compound & case & method & remark & net GPC (Rh, 100 °C) [atoms/nm²] & net GPC (Si, 100 °C) [atoms/nm²] & net GPC (Rh, 300 °C) [atoms/nm²] & net GPC (Si, 300 °C) [atoms/nm²] \\
\hline
thermal ALD of RhSi on Si-terminated MnP-type RhSi(011) (b < a < c) using RhH(PF$_{3}$)$_{4}$ followed by SiH$_{4}$ & doses: 10 Pa for 2 s then 100 Pa for 10 s, with 5 s purges & a mean-field microkinetic model on optB88-vdW//rev-vdW-DF2 (worse than guessing on published processes) & this model missed its lab check; growth from the precursor alone may be false; no growth of RhSi, with solid SiP favoured; that may be false, as this functional puts deposition too far uphill & 0.00 & 0.00 & 0.060 & 0.081 \\